Simulation summary

crystal & system & method & remark & E_B(Al 2p3/2) (adsorbate-free surface E_vac = 0, calibrated to one experimental line) [eV] \\
\hline
bare, unpassivated (0001) surface of the α polymorph of Al2O3 & surface Al atom (bonded to 3 O, and to N of the adsorbate; 0.3 Å above the adsorbate-free surface's top heavy atom; one of 2 alike) beside reacted Ta(NMe2)5 (split into C8H24N4Ta (on Al and O) and C2H6N (on Al)), surface concentration Γ = 0.73 nm⁻² & HSE06 ΔSCF on r2SCAN+rVV10 geometries & its lab check passed, but had no case like this; its calibration, in a metal, may not carry over; other products may be lower & 77.91 \\